Simulation summary

formula  symmetry  system  theory  remark  substitution energy [eV]
β-CuCNS  P63mc  rhenium on the copper site (ReCu), substitution level 1/8  optB86b-vdW  doubtful: it includes the strain energy of another functional's geometry  4.05
δ′-NbN  P63/mmc  Si substituting for Nb, 1 in 18  r²SCAN  -  4.68
Pd3Se8 (palladium selenide)  R-3  iron on the palladium site (FePd), substitution level 1/9  vdW-DF2  doubtful: it includes the strain energy of another functional's geometry  0.03
In7P2Sb5  P1  sulfur on the antimony site (SSb) (site 5 of 5), substitution level 1/10  HSE06  doubtful: it includes the strain energy of another functional's geometry  0.05
skippenite (Bi2Se2Te)  -  germanium on the tellurium site (GeTe), substitution level 1/7  PET-OMAD-S (machine-learned potential)  doubtful: it includes the strain energy of another functional's geometry  1.81
K2N2F  P-1  phosphorus on the nitrogen site (PN), substitution level 1/14  r²SCAN  -  0.44
ScGe2TaO8  I-4m2  nitrogen on the oxygen site (NO) (site 1 of 2), substitution level 1/32  r²SCAN  -  4.90
In6PAs2Sb3  P3m1  tellurium on the arsenic site (TeAs) (site 2 of 2), substitution level 1/6  r²SCAN+SOC  doubtful: it includes the strain energy of another functional's geometry  0.26
Y-Pd-Al compound YPd5Al  P4/mmm  nickel on the palladium site (NiPd) (12-fold site), substitution level 1/20  r²SCAN+rVV10  -  1.25
Ir-Ni compound Ir4Ni  R-3m  copper on the nickel site (CuNi), substitution level 1/7  PBEsol  -  0.12
Hf-Ni-Au compound HfNi4Au  F-43m  lithium on the nickel site (LiNi), substitution level 1/16  PBEsol  -  0.52
D022 VAl3  I4/mmm  Ta substituting for Al (site 2 of 2), 1 in 27  WC  doubtful: it includes the strain energy of another functional's geometry  1.60
cubic HgTe  F-43m  tin on the mercury site (SnHg), substitution level 1/16  WC  doubtful: it includes the strain energy of another functional's geometry  0.59
Cr4BiSe8 (chromium bismuth selenide)  R-3m  aluminum on the chromium site (AlCr) (site 1 of 2), substitution level 1/8  PET-OMat-S (machine-learned potential)  -  -0.77
Ru2Ni5Ge2Si2  P3m1  Cu substituting for Ni (next to 1 Ge, 3 Ni, 6 Ru and 4 Si), 1 in 15  optB86b-vdW  doubtful: it includes the strain energy of another functional's geometry  0.69
Rb2Po3  Cc  Cs substituting for Rb (site 2 of 2), 1 in 12  r²SCAN+D3(BJ)-ATM+SOC  doubtful: it includes the strain energy of another functional's geometry  -0.10